Simulation summary

Crystal	Symmetry	System	Functional	Volume [Å³ per atom]
CuPt-ordered Ga2PAs	R3m	+1.6% uniaxial strain along [0001]	GGA-PBE	22.5
WMo2N3	Cm	-	PET-OMAD-S (machine-learned potential)	9.8
ilmenite-type ZnTiO₃	-	-	GGA-PBEsol	10.3
PtNi₃Al₄	P4/mmm, no. 123	-4.5% [110] uniaxial strain	SevenNet-0 (machine-learned potential)	12.6